Calculated properties

Within r2SCAN meta-GGA, the (001) surface of tetragonal Mo3Si4 (molybdenum silicide) (I4/mmm, no. 139) (top layer Si, then Mo) is found to have a work function of 4.5 eV.
Ga on Zr's site next to Si on Zr's site in monoclinic ZrO2 (P21/c) was studied in PBE0, where its transition level above valence band (0/-1) equals 1.41 eV.